Calculated properties

Calculations on orthorhombic MnRh in Pmma with HSE06 hybrid DFT (remark: not the ground state; doubtful) yield a mean density of states in a window of roughly ±0.2 eV centred on EF of 0.525 states/eV per atom and a Fermi-surface average of vF of 5.277 10⁵ m/s.

Calculations on B11 TiAg in P4/nmm with AM05 (remark: doubtful) yield a mean density of states in a window of roughly ±0.2 eV centred on EF of 0.570 states/eV per atom and a Fermi-surface average of vF of 2.440 10⁵ m/s.

Calculations on cubic Cu7Si in Fm-3m (ε_[110] = +1%, uniaxial) with DFT-LDA yield a cell volume per atom of 11.0 A^3/atom.

With HSE06 hybrid DFT, we obtain for tetragonal Ba2IrO4 in I4/mmm (+1% biaxial strain in (110), no Poisson relaxation) (remark: without LO-TO splitting) a highest Γ-point phonon frequency of 559 1/cm.

With r2SCAN-L, we obtain for ZrAgZn2 in Fm-3m a mean density of states in a window of roughly ±0.2 eV centred on EF of 0.454 states/eV per atom and a Fermi-surface average of vF of 5.066 10⁵ m/s.

With optB88-vdW, we obtain for FrMgI3 in P63/mmc a reciprocal of the direction-averaged inverse hole effective mass of 0.938 m_0.

Calculations on ScAl2F9 in P-3m1 with r2SCAN+D3(BJ)-ATM (remark: doubtful) yield a reciprocal of the direction-averaged inverse hole effective mass of 2.757 m_0.

With DFT (PBEsol), we obtain for hexagonal Ti3AsN in P6_3/mmc an E_f of -1.03 eV/atom.